Simulation summary

A (112̄0)-oriented surface of Y₂MgS₃ in P3̄m1 (7.6 Å thin film) was studied in r²SCAN, where its electronic DOS in a window of about ±0.2 eV centered on the Fermi energy equals 0.347 states/eV per atom.
BiPd₄As₃ in Imm2 was studied in PBEsol, where its electronic DOS in a window of about ±0.2 eV centered on the Fermi energy equals 0.401 states/eV per atom.
The (11-20) surface of HfZrCTe in P-3m1 (3.5 Å film) was studied in PBEsol, where its electronic DOS in a window of about ±0.2 eV centered on the Fermi energy equals 0.790 states/eV per atom.
Within HSEsol, a (010)-oriented surface of BiRhSr in P2₁/m (4.5 Å thin film) is found to have an electronic DOS in a window of about ±0.2 eV centered on the Fermi energy of 0.735 states/eV per atom.
A (110)-oriented surface of Sn₂In₂Cu in C2/c (11.2 Å thin film) was studied in r²SCAN (remark: doubtful), where its electronic DOS in a window of about ±0.2 eV centered on the Fermi energy equals 0.374 states/eV per atom.
A (112̄0)-oriented film of Hf₂YN₃ (≈10-Å-thick layer with the outermost Y substituted by Sc, indices in the ordered crystal's lattice basis) was studied in PBEsol, where its electronic DOS in a window of about ±0.2 eV centered on the Fermi energy equals 0.478 states/eV per atom.
Within LDA, a (001)-oriented film of Sn₆Fe₄Y (approximately 9 Å thick, indexed in the unit cell of the ordered structure) is found to have an electronic DOS in a window of about ±0.2 eV centered on the Fermi energy of 0.847 states/eV per atom, a spin polarization near E_F of -32.17 % and a highest spin magnetic moment among all atomic sites of 1.663 Bohr magnetons.
Within PBEsol, the (100) surface of Mg3PdCu in Cmcm (4.5 Å film) (remark: doubtful) is found to have an electronic DOS in a window of about ±0.2 eV centered on the Fermi energy of 0.509 states/eV per atom.
A (010)-oriented surface of ZnPtSr₂ in P2₁/m (8.8 Å thin film) was studied in PBEsol, where its electronic DOS in a window of about ±0.2 eV centered on the Fermi energy equals 0.454 states/eV per atom.
Al₃Rh₇ in C2/m was studied in AM05, where its electronic DOS in a window of about ±0.2 eV centered on the Fermi energy equals 0.773 states/eV per atom.
A (100)-oriented surface of Ni₃Sb in I4/mmm (9.2 Å thin film) was studied in LDA, where its electronic DOS in a window of about ±0.2 eV centered on the Fermi energy equals 1.227 states/eV per atom.
A (100)-oriented film of Bi₃Pd₂Sr₂ (≈11-Å-thick layer with the outermost Bi substituted by As, indices in the ordered crystal's lattice basis) was studied in LDA (remark: doubtful), where its electronic DOS in a window of about ±0.2 eV centered on the Fermi energy equals 0.277 states/eV per atom.
A (112̄0)-oriented surface of ordered Ba₀.₅Ca₀.₅PtGa in P3̄m1 (6.6 Å thin film) was studied in PBEsol (remark: doubtful), where its electronic DOS in a window of about ±0.2 eV centered on the Fermi energy equals 0.594 states/eV per atom.
Within r²SCAN+rVV10, the (110) surface of MgMnAu2 in Fm-3m (4.5 Å film) is found to have an electronic DOS in a window of about ±0.2 eV centered on the Fermi energy of 0.492 states/eV per atom and a spin polarization near E_F of -23.79 %.
A (112̄0)-oriented film of InZr₂N (≈10-Å-thick layer with the outermost In substituted by Bi, indices in the ordered crystal's lattice basis) was studied in r²SCAN, where its electronic DOS in a window of about ±0.2 eV centered on the Fermi energy equals 0.451 states/eV per atom.
A (101̄0)-oriented surface of In₃Pt₂La₃ in P6̄2m (20.2 Å thin film) was studied in r²SCAN+SOC (remark: doubtful), where its electronic DOS in a window of about ±0.2 eV centered on the Fermi energy equals 0.640 states/eV per atom.